{"compound": "oxygen-modified monolayer MoS2 with 11.5 O per nm²", "system": "recoil ejection of SO2 from the surface, entire SO2 fragment knocked perpendicularly away from the surface, initially held by 2 S–O bonds with its S atom 3.55 Å lower than the highest atom, lateral cell area 1.40 nm², 0 K", "method": "DFT (r2SCAN)", "mean S–O anchoring bond length, pre-kick [Å]": 1.57, "pre-kick mean S-O bond length in the group [Å]": 1.42, "net Bader charge on the group before the kick [e]": 1.22, "pre-recoil Bader charge Q_B of the S that receives the kick [e]": 3.90, "mean Bader charge ⟨q_O⟩ of its bonding partners before the recoil [e]": -1.25}